crystal  case  theory  remark  result
SiH₃N(CH₃)₂ adsorbed on (112)-oriented, Si-terminated tetragonal WSi₂ after prior adsorption of 8.0 Cl atoms/nm²  1.24 nm² cell  rev-vdW-DF2  this method missed its lab check on clean surfaces; the surface itself rearranges; the layer has a lower arrangement that the search missed; may include a further rebuilding of the surface  surface binding energy of the adsorbate, E_b (negative if bound) -0.42 eV
Ru(Me-amd)2(CO)2 adsorbed on Ru(10-15) precovered with 5.9 Al per nm²  1.69 nm² cell, Me-amd: N,N'-dimethylacetamidinate  optB88-vdW//rev-vdW-DF2  the same calculation in rev-vdW-DF2 missed its lab check on clean surfaces  surface binding energy of the adsorbate, E_b (negative if bound) -4.25 eV
Al(C2H5)Cl2 adsorbed on Al-terminated NiAl(100)  -  r2SCAN+rVV10//rev-vdW-DF2  the same calculation in rev-vdW-DF2 missed its lab check  surface binding energy of the adsorbate, E_b (negative if bound) -2.79 eV; formation energy relative to Al(s), CH₄(g), HCl(g) and H₂(g) -3.45 eV
GaMe3 adsorbed on hydroxylated tetragonal SrTiO3(001), SrO-ended, with 3.3 OH that bridge two Sr and 3.3 lattice OH per nm²  coverage 0.83 per nm², intact  ωB97M-V//r2SCAN+rVV10  not checked against measurements; the real surface's reconstruction is left out; the surface is metastable, as it has a lower form; a bond of the surface opens  adsorption energy, negative when adsorption is favourable -1.81 eV
H₂O adsorbed on O-precovered Rh(211) with 7.5 O atoms per nm²  1.07 nm² cell  rev-vdW-DF2  this method missed its lab check on clean surfaces  surface binding energy of the adsorbate, E_b (negative if bound) -0.57 eV; change in adsorption energy relative to the clean surface (positive = weaker binding) 0.08 eV
Cl₂ on the α-cristobalite SiO₂(101) facet with 4.9 F atoms per nm²  coverage 0.61 per nm², intact  rev-vdW-DF2//r2SCAN+rVV10  not checked against measurements  adsorption energy, negative when adsorption is favourable -0.22 eV
CF₂ adsorbate on chlorinated α-Al₂O₃(0001) with σ(terminal Cl) = 5.1 nm⁻² and σ(bridging OH) = 5.1 nm⁻²  coverage 0.73 per nm², intact  RPBE-D3//r2SCAN+rVV10  not checked against measurements; at best metastable, as a reacted form is lower in r2SCAN+rVV10; a bond of the surface opens  adsorption energy, negative when adsorption is favourable -0.31 eV
SiH₃CH₃ adsorbed on (111)-oriented, Ni/Si-terminated NiSi after prior adsorption of 8.6 CO per nm²  1.16 nm² cell  RPBE//rev-vdW-DF2  the same calculation in rev-vdW-DF2 missed its lab check on clean surfaces; the surface itself rearranges  surface binding energy of the adsorbate, E_b (negative if bound) 0.31 eV; change in adsorption energy relative to the clean surface (positive = weaker binding) 0.16 eV
CH₃ on the (111) surface of iridium precovered with 3.9 CO species per nm²  1.03 nm² cell  r2SCAN+rVV10//rev-vdW-DF2  the same calculation in rev-vdW-DF2 missed its lab check on clean surfaces  surface binding energy of the adsorbate, E_b (negative if bound) -1.99 eV; change in adsorption energy relative to the clean surface (positive = weaker binding) 0.16 eV
HCOOH adsorbed on a bare In₀.₅Ga₀.₅As(110) slab  coverage 0.69 per nm², intact  HSE06-D3//r2SCAN+rVV10  the same calculation in r2SCAN+rVV10 missed its lab check; the alloy is an ordered stand-in  adsorption energy, negative when adsorption is favourable -0.88 eV
Mo(PF3)6 adsorbed on Si-terminated tetragonal MoSi2(112) precovered with 2.4 Cl per nm²  1.65 nm² cell  r2SCAN+rVV10//rev-vdW-DF2  the same calculation in rev-vdW-DF2 missed its lab check on clean surfaces  surface binding energy of the adsorbate, E_b (negative if bound) -0.74 eV; change in adsorption energy relative to the clean surface (positive = weaker binding) -0.10 eV
Ru/Si-terminated CsCl-type RuSi(110) precovered with 14.4 Si per nm², with SiH₂Cl₂ adsorbed  0.97 nm² cell  optB88-vdW//rev-vdW-DF2  the same calculation in rev-vdW-DF2 missed its lab check on clean surfaces  surface binding energy of the adsorbate, E_b (negative if bound) -0.47 eV
CoH(PF3)4 adsorbed on Si-terminated CoSi2(111) precovered with 6.1 Co per nm²  1.49 nm² cell  RPBE//rev-vdW-DF2  the same calculation in rev-vdW-DF2 missed its lab check on clean surfaces; an adsorbed state may be short-lived  surface binding energy of the adsorbate, E_b (negative if bound) 0.35 eV
SiH3Cl adsorbed on bare monoclinic HfO2(-111)  coverage 0.76 per nm², intact  HSE06-D3//r2SCAN+rVV10  not checked against measurements; partly dissociated, with a bond stretched by over 18%; at best metastable, as a reacted form is lower in r2SCAN+rVV10  adsorption energy, negative when adsorption is favourable -1.93 eV
SiMe4 adsorbed on bare Cu(100)  coverage 0.99 per nm², intact  vdW-DF2  the same calculation in r2SCAN+rVV10 missed its lab check  adsorption energy, negative when adsorption is favourable -0.36 eV
AlEt3 adsorbed on bare hexagonal La2O3(0001)  coverage 0.83 per nm², intact  ωB97M-V//r2SCAN+rVV10  not checked against measurements; counts from the monomer, though the vapour can be largely dimers  adsorption energy, negative when adsorption is favourable -2.57 eV
SiH₃N(CH₃)₂ adsorbed on (100)-oriented, Co/Si-terminated CoSi after prior adsorption of 3.4 CO per nm²  1.17 nm² cell  rev-vdW-DF2  this method missed its lab check on clean surfaces; an adsorbed state may be short-lived; it may split as it lands  surface binding energy of the adsorbate, E_b (negative if bound) -2.26 eV
HI adsorbed on I-precovered Mo(110) with 5.3 I atoms per nm²  1.12 nm² cell  rev-vdW-DF2  this method missed its lab check on clean surfaces  surface binding energy of the adsorbate, E_b (negative if bound) -0.56 eV
Sc(Me-amd)3 adsorbed on Sc/Si-terminated ScSi(010) (axes c < a < b)  Me-amd: N,N'-dimethylacetamidinate  r2SCAN+rVV10//rev-vdW-DF2  the same calculation in rev-vdW-DF2 missed its lab check  surface binding energy of the adsorbate, E_b (negative if bound) -4.23 eV; formation energy relative to Sc(s), CH₄(g), NH₃(g) and H₂(g) 7.34 eV
W(CO)6 adsorbed on Si(111), with one CH3 on each top Si atom  coverage 0.87 per nm², intact  RPBE-D3//r2SCAN+rVV10  not checked against measurements  adsorption energy, negative when adsorption is favourable -0.33 eV
HBr adsorbed on AlN(10-10), with one OH on each top Al and one H on each top N  coverage 1.08 per nm², intact  r2SCAN+rVV10  not checked against measurements; the surface is metastable, as it has a lower form; at best metastable, as a reacted form is lower in r2SCAN+rVV10  adsorption energy, negative when adsorption is favourable -0.27 eV
HNMe2 adsorbed on bare 4H-SiC(11-20)  coverage 0.93 per nm², intact  rev-vdW-DF2//r2SCAN+rVV10  the same calculation in r2SCAN+rVV10 missed its lab check  adsorption energy, negative when adsorption is favourable -2.20 eV
Ti(NMe2)4 adsorbed on hydroxylated bixbyite In2O3(111), with 3.4 bridging OH per nm²  coverage 0.56 per nm², intact  ωB97M-V//r2SCAN+rVV10  not checked against measurements; a bond of the surface opens  adsorption energy, negative when adsorption is favourable -1.86 eV
SiH3(NMe2) adsorbed on GaAs(100)-(2×2), ending in As-S pairs  coverage 0.78 per nm², intact  HSE06-D3//r2SCAN+rVV10  not checked against measurements  adsorption energy, negative when adsorption is favourable -0.66 eV